DFT results

r²SCAN+rVV10 run on Y2GeO5(20-1) (C2/c)/Nb2O5(001) (C2/c) finished: ideal work of separation (W_sep) = 1.68 J/m^2, shortest interfacial contact distance = 1.95 Å, interface dipole barrier = -1.07 eV
r²SCAN+rVV10 run on Zr2InN(10-10) (P6_3/mmc)/Ca3SnO(110) (Pm-3m) (remark: this method failed a lab check: work of separation) finished: ideal work of separation (W_sep) = 0.825 J/m^2
r²SCAN+rVV10 run on FeAs2(010) (Pnnm)/SrO(100) (Fm-3m), fit 2 finished: ideal work of separation (W_sep) = 0.446 J/m^2, shortest interfacial contact distance = 3.29 Å, interface dipole barrier = 1.26 eV
r²SCAN+rVV10 run on Cu(111) (Fm-3m)/Pd2Si(0001) (P-62m) finished: ideal work of separation (W_sep) = 3.00 J/m^2, shortest interfacial contact distance = 2.50 Å, work function difference (Cu minus Pd2Si) = 0.547 eV
r²SCAN+rVV10 run on P31c Si3N4(10-10) on Pmmm KAuO2(001) finished: ideal work of separation (W_sep) = 1.47 J/m^2, shortest interfacial contact distance = 1.60 Å, interface dipole barrier = 4.03 eV
r²SCAN+rVV10 run on SnS(100) (Pnma)/CsPbBr3(110) (Pm-3m) finished: ideal work of separation (W_sep) = 0.189 J/m^2, shortest interfacial contact distance = 3.42 Å, interface dipole barrier = -0.240 eV
r²SCAN+rVV10 run on Pt(100) (Fm-3m)/Ni3Sn4(100) (C2/m), fit 3 finished: ideal work of separation (W_sep) = 3.90 J/m^2, shortest interfacial contact distance = 2.47 Å, work function difference (Pt minus Ni3Sn4) = 1.41 eV
r²SCAN+rVV10 run on Rh2P(110) (Fm-3m)/ScPd3(110) (Pm-3m) finished: ideal work of separation (W_sep) = 3.57 J/m^2, shortest interfacial contact distance = 2.16 Å, work function difference (Rh2P minus ScPd3) = 1.09 eV